Calculated properties

* Al1 In1 Te3 (space group No. 14): PET-OMAD-S (machine-learned potential) volume per atom 33.1 A^3/atom
* Ca1 I1 Mg1 Sb1 (space group No. 166): rVV10 formation energy -1.18 eV per atom
* As4 Ca1 Mg5(11-20) surface (space group No. 164), 8.6-Å-thick slab: SG4 electron affinity 3.37 eV
* Pb5 S1 Se2 Te2 (space group No. 71): PET-OMat-S (machine-learned potential) formation energy -0.48 eV per atom
* Cu2 Fe1 Pt1 (space group No. 119): EAM (force field) volume per atom 11.9 A^3/atom
* Fe2 Mn1 Si1 (space group No. 225): PBEsol+DMFT largest long-lived d-shell local moment in the paramagnetic state 2.668 μB, largest instantaneous d-shell magnetic moment 3.012 μB
* Pd2 Y1 Zn4 (space group No. 136): PET-OMat-S (machine-learned potential) formation energy -0.54 eV per atom
* Al4 Ga2 In1 N10 Sc3 (space group No. 5): r²SCAN volume per atom 12.2 A^3/atom
* Cu2 Ge1 Se2 Te1(100) surface (space group No. 44), 8.1-Å-thick slab: SCAN+rVV10 ionization energy 4.95 eV
* O2 S1 Sr1 (space group No. 41): LDA compression modulus 70 GPa
* Au1 Pd1(100) surface (space group No. 51), 11.7-Å-thick slab: GGA-PBEsol work function 5.43 eV
* In6Ga2As7Sb (space group Cm): HSE computed HOMO-LUMO energy gap ΔEHL 0.000 eV
* SrCuGe (space group P63/mmc), neutral Ge-on-Cu antisite, 24-atom cell, from the pure elements: GGA-PBEsol energy of formation -1.17 eV
* Bi1 Mg1 Rb1(100) surface (space group No. 129), 4.9-Å-thick slab: HSE computed band gap 1.20 eV
* Cd1 Ge1 S4 Tl2(100) surface (space group No. 121), 3.8-Å-thick slab: r²SCAN computed band gap 1.28 eV
* Al1 Co1 Ti1(100) surface (space group No. 63), 7.7-Å-thick slab: LDA (remark: doubtful: it includes the strain energy of another functional's geometry) surface energy 2.43 J/m²
* Heusler VNi2Al, substitutional Cu impurity at the Ni site, 1 out of 16: HSE electronic density of states near the Fermi level (within about 0.4 eV) 0.473 states/eV per atom
* Se6 Ti1 V2, neutral Se vacancy (next to 2 Ti and 1 V) in a sheet, 27-atom supercell: GGA-PBEsol (remark: doubtful) work function 5.03 eV
* Ge1 O8 Sn3 (space group No. 21), substitutional In impurity at the Sn site (site 2 of 2), 1 out of 9: r²SCAN total magnetization of the cell 1 μB, maximum spin magnetic moment on a single atom 0.123 μB
* Ga2 In1 P2 Sb1(010) surface (space group No. 8), 8.2-Å-thick slab: r²SCAN+D4+SOC electron affinity 3.94 eV
* Sr4Zn4Bi3AsF4 (space group I4mm): r²SCAN mixing energy relative to SrZnBiF and SrZnAsF in the P4/nmm structure 11.29 meV/atom
* C8 Nb1 Ta4 V3 (space group No. 25), neutral C vacancy (site 3 of 6), supercell size: 32 atoms, reference: pure elements: SOGGA (remark: doubtful: it includes the strain energy of another functional's geometry) energy of formation 0.15 eV
* Hf3 N7 Zr4 (space group No. 146), neutral Zr vacancy (site 2 of 2), 28-atom supercell: mBEEF electronic density of states near the Fermi level (within about 0.4 eV) 0.236 states/eV per atom
* N5 Y4 Zr1 (space group No. 87), neutral Zr antisite on the Y site, 30-atom supercell: HSE electronic density of states near the Fermi level (within about 0.4 eV) 0.158 states/eV per atom